At the optB88-vdW//rev-vdW-DF2 level, the reaction Ni(CH3N(CH3)CH2C(CH3)O)(dmap)* → Ni(dmap)* + CH3N(CH3)CH2C(CH3)O* on Al-terminated Ni2Al3(10-11) (dmap: 1-dimethylamino-2-propoxide) (remark: this method puts whole depositions too far uphill; a bond is so stretched that an adsorbate may be little more than its pieces) shows a reaction energy (each species adsorbed separately) of -1.19 eV. According to RPBE//r²SCAN+rVV10, the etch step (*Ge)(*GeCl)(*Si)SiCl + H(g) → Si-H-Ge, with the radical bridging the two atoms whose bond has parted (H• breaking the Si-Ge back bond, from the Si side) on Si₀.₅Ge₀.₅(100)-(2×1) slab with every dimer atom bonded to a single Cl (surface unit cell of 1.22 nm²) (remark: not checked against measurements; one random arrangement of the alloy; the product isn't quite the equation's) has a reaction energy (from the separated reactants to the product, at the best site found) of -0.75 eV. At the RPBE//rev-vdW-DF2 level, the reaction Al(acac)(CH3)* → Al(acac)* + CH3* on Al/Cu-terminated η2-CuAl(001) (axes b < c < a) (acac: acetylacetonate) (remark: this method puts whole depositions too far uphill) shows a reaction energy (each species adsorbed separately) of 0.71 eV. At the HSE06-D3(BJ)//r²SCAN+rVV10 level, the etch step SOCl2(g) → 2 Cl (each on 1 Si) + SO (on 1 C and 1 Si) (SOCl2 breaking its S-Cl bond) on bare 4H-SiC(11-20) (1.07 nm² cell) (remark: not checked against measurements) shows a reaction energy (from the separated reactants to the product) of -3.79 eV.